Relaxed structures from a DFT study of the reaction CH3* + H* → CH4(g) (recombinative desorption) at two bonded surface atoms (Ga-CH3 and N-H) on otherwise clean GaN(10-10), with one Mg atom in the nearest like top site that isn't bonded to the site

They can include metastable forms and reference structures, such as a clean host or a free molecule. Learned potentials proposed many of the starting structures, and made any amorphous part.

A slab (CGa47H20MgN48, net moment 1 μB), relaxed in r2SCAN+rVV10 with the first 48 atoms held:
117
Lattice="12.7076 0 0 0 10.3482 0 0 0 25" pbc="T T F"
H 0 4.658 6
H 3.177 4.658 6
H 6.354 4.658 6
H 9.531 4.658 6
H 0 9.832 6
H 3.177 9.832 6
H 6.354 9.832 6
H 9.531 9.832 6
H 0 2.281 6.529
H 3.177 2.281 6.529
H 6.354 2.281 6.529
H 9.531 2.281 6.529
H 0 7.455 6.529
H 3.177 7.455 6.529
H 6.354 7.455 6.529
H 9.531 7.455 6.529
Ga 0 0 7.483
Ga 3.177 0 7.483
Ga 6.354 0 7.483
Ga 9.531 0 7.483
N 0 1.949 7.483
N 3.177 1.949 7.483
N 6.354 1.949 7.483
N 9.531 1.949 7.483
Ga 0 5.174 7.483
Ga 3.177 5.174 7.483
Ga 6.354 5.174 7.483
Ga 9.531 5.174 7.483
N 0 7.123 7.483
N 3.177 7.123 7.483
N 6.354 7.123 7.483
N 9.531 7.123 7.483
Ga 1.589 2.587 8.4
Ga 4.765 2.587 8.4
Ga 7.942 2.587 8.4
Ga 11.119 2.587 8.4
N 1.589 4.536 8.4
N 4.765 4.536 8.4
N 7.942 4.536 8.4
N 11.119 4.536 8.4
Ga 1.589 7.761 8.4
Ga 4.765 7.761 8.4
Ga 7.942 7.761 8.4
Ga 11.119 7.761 8.4
N 1.589 9.71 8.4
N 4.765 9.71 8.4
N 7.942 9.71 8.4
N 11.119 9.71 8.4
N 1.598 1.935 10.224
N 4.762 1.93 10.206
N 7.932 1.933 10.221
N 11.123 1.933 10.217
Ga 1.588 5.126 10.238
Ga 4.768 5.134 10.233
Ga 7.944 5.127 10.244
Ga 11.116 5.126 10.249
N 1.588 7.09 10.219
N 4.765 7.096 10.222
N 7.942 7.094 10.22
N 11.119 7.092 10.222
Ga 1.588 10.324 10.24
Ga 4.767 10.322 10.239
Ga 7.943 10.319 10.244
Ga 11.117 10.319 10.242
Ga 6.325 2.562 11.143
Ga 9.526 2.578 11.105
Ga 0 7.762 11.099
Ga 3.173 7.77 11.092
Ga 6.357 7.776 11.095
Ga 9.531 7.766 11.104
N 3.176 9.692 11.146
Ga 0.019 2.566 11.151
Ga 3.192 2.555 11.183
N 0.012 4.521 11.175
N 3.181 4.518 11.167
N 6.342 4.514 11.16
N 9.528 4.52 11.173
N -0.001 9.69 11.15
N 6.355 9.704 11.16
N 9.531 9.701 11.164
Ga 3.21 0.012 13.045
N 3.268 1.925 12.977
N 6.347 1.931 13
N 9.511 1.913 12.998
N 12.647 1.901 12.981
Ga 3.167 5.136 13
Ga 6.397 5.13 13.017
N 0.013 7.093 13.009
N 3.162 7.086 13.004
N 6.358 7.072 12.984
N 9.527 7.079 12.993
Ga 9.524 5.135 13.098
Ga 12.677 5.14 13.06
Ga 6.361 10.338 13.085
Ga 9.528 10.316 13.093
Ga 12.67 10.332 13.054
Ga 7.925 2.723 13.631
Ga 11.107 2.729 13.612
Ga 4.77 7.913 13.592
Ga 7.941 7.909 13.627
Ga 11.114 7.901 13.633
Ga 1.589 7.975 13.62
N 1.591 4.455 13.818
Mg 1.608 2.422 13.947
N 4.77 4.52 13.861
N 7.932 4.522 13.91
N 11.116 4.527 13.909
N 4.771 9.684 13.87
N 7.939 9.694 13.896
N 11.112 9.685 13.901
N 1.591 9.771 13.878
Ga 4.77 2.523 14.017
H 4.791 4.836 14.83
C 4.758 2.106 15.938
H 4.741 1.027 16.089
H 3.89 2.543 16.444
H 5.646 2.513 16.429

A slab (Ga47H16MgN48, net moment 1 μB), relaxed in r2SCAN+rVV10 with the first 48 atoms held:
112
Lattice="12.7076 0 0 0 10.3482 0 0 0 25" pbc="T T F"
H 0 4.658 6
H 3.177 4.658 6
H 6.354 4.658 6
H 9.531 4.658 6
H 0 9.832 6
H 3.177 9.832 6
H 6.354 9.832 6
H 9.531 9.832 6
H 0 2.281 6.529
H 3.177 2.281 6.529
H 6.354 2.281 6.529
H 9.531 2.281 6.529
H 0 7.455 6.529
H 3.177 7.455 6.529
H 6.354 7.455 6.529
H 9.531 7.455 6.529
Ga 0 0 7.483
Ga 3.177 0 7.483
Ga 6.354 0 7.483
Ga 9.531 0 7.483
N 0 1.949 7.483
N 3.177 1.949 7.483
N 6.354 1.949 7.483
N 9.531 1.949 7.483
Ga 0 5.174 7.483
Ga 3.177 5.174 7.483
Ga 6.354 5.174 7.483
Ga 9.531 5.174 7.483
N 0 7.123 7.483
N 3.177 7.123 7.483
N 6.354 7.123 7.483
N 9.531 7.123 7.483
Ga 1.589 2.587 8.4
Ga 4.765 2.587 8.4
Ga 7.942 2.587 8.4
Ga 11.119 2.587 8.4
N 1.589 4.536 8.4
N 4.765 4.536 8.4
N 7.942 4.536 8.4
N 11.119 4.536 8.4
Ga 1.589 7.761 8.4
Ga 4.765 7.761 8.4
Ga 7.942 7.761 8.4
Ga 11.119 7.761 8.4
N 1.589 9.71 8.4
N 4.765 9.71 8.4
N 7.942 9.71 8.4
N 11.119 9.71 8.4
N 1.589 1.927 10.222
N 4.762 1.931 10.215
N 7.942 1.924 10.217
N 11.122 1.931 10.215
Ga 1.588 5.131 10.239
Ga 4.769 5.128 10.246
Ga 7.942 5.132 10.248
Ga 11.116 5.128 10.246
N 1.588 7.094 10.22
N 4.766 7.093 10.221
N 7.942 7.098 10.221
N 11.119 7.093 10.222
Ga 1.588 10.314 10.243
Ga 4.768 10.318 10.241
Ga 7.942 10.309 10.246
Ga 11.117 10.318 10.241
Ga 0.011 2.569 11.149
Ga 3.166 2.569 11.149
Ga 6.353 2.582 11.103
Ga 9.532 2.582 11.103
Ga -0.001 7.762 11.1
Ga 3.178 7.762 11.1
Ga 6.354 7.766 11.104
Ga 9.531 7.766 11.104
N 0.009 4.521 11.17
N 3.168 4.521 11.17
N 6.354 4.521 11.168
N 9.531 4.521 11.168
N 3.179 9.689 11.15
N 6.353 9.7 11.166
N 9.532 9.7 11.166
N 12.705 9.689 11.15
N 3.242 1.898 12.976
N 6.374 1.911 12.995
N 9.511 1.911 12.995
N 12.642 1.897 12.976
N 0.01 7.096 13.007
N 3.167 7.096 13.007
N 6.355 7.082 12.992
N 9.529 7.082 12.992
Ga 3.209 5.145 13.053
Ga 6.359 5.139 13.092
Ga 9.526 5.139 13.092
Ga 12.675 5.145 13.053
Ga 3.214 10.329 13.054
Ga 6.357 10.315 13.094
Ga 9.528 10.315 13.094
Ga 12.671 10.329 13.054
Ga 4.779 2.73 13.611
Ga 7.942 2.739 13.637
Ga 11.106 2.73 13.611
Ga 4.771 7.903 13.634
Ga 7.942 7.904 13.633
Ga 11.113 7.903 13.635
Ga 1.589 7.966 13.621
N 1.589 4.465 13.792
Mg 1.588 2.446 13.937
N 4.768 4.528 13.904
N 7.942 4.529 13.907
N 11.116 4.528 13.903
N 4.772 9.687 13.903
N 7.942 9.692 13.898
N 11.113 9.687 13.903
N 1.589 9.764 13.878
